1. LaRu$_2$GeP (No. 107), +2% biaxial strain in the (001) plane: vdW-DF-C09 volume 18.0 A^3/atom